Ti3Mn [Immm, #71]
functional: r2SCAN meta-GGA
magnetic moment: 0.00 μB per atom

SrMg4Tl2 [P42/mnm, #136]
functional: r2SCAN meta-GGA
magnetic moment: 0.00 μB per atom

SrCu2O2 [I41/amd, #141]
functional: HSE06 hybrid DFT
magnetic moment: 0.00 μB per atom

NaCu3S3 [R-3]
functional: r2SCAN meta-GGA
magnetic moment: 0.00 μB per atom

TbMnSi [P4/nmm, #129]
functional: r2SCAN meta-GGA
remark: 4f moments left out
magnetic moment: 0.00 μB per atom

Zn3WN4 [Pmn21]
functional: r2SCAN meta-GGA
magnetic moment: 0.00 μB per atom

Ba2Zn2As3 [C2/m, #12]
functional: r2SCAN meta-GGA
magnetic moment: 0.00 μB per atom

Sr5Tl3 [I4/mcm]
functional: r2SCAN meta-GGA
magnetic moment: 0.00 μB per atom